Simulation summary

Formula, Symmetry, System, Method, Remark, Electron affinity [eV], experimental value
(010) AlGaP3Tl surface, Imm2, 4.0-Å-thick slab, DFT (PBE), -, 3.9, -
(11-20) wurtzite aluminum nitride surface, P6_3mc, 7.8-Å-thick slab, HSE06@PBE, -, 2.6, AlN (P63mc): electron affinity = 1.9 eV
(11-20) MgSeSrTe surface, R3m, 4.3-Å-thick slab, AM05, -, 2.2, -
BiSbSnTe4, R3m, "free-standing 2D crystal, 1L", rev-vdW-DF2, doubtful, 4.5, -
Al4GaInSe3Te3, -, free-standing 2D crystal, DFT (PBEsol), -, 3.7, -
(010) beta-NaFeO2-type lithium thiogallate surface, -, 7.9-Å-thick slab, DFT (LDA), -, 3.8, -
CsCl-type CsAu, Pm-3m, "(110) surface, 15.5 Å film", DFT (PBE), -, 2.5, CsAu (Pm-3m): electron affinity = 1.5 eV
Cd2ZnSTe2, P3m1, "(11-20) surface, 8.6 Å film", DFT (LDA), -, 4.2, -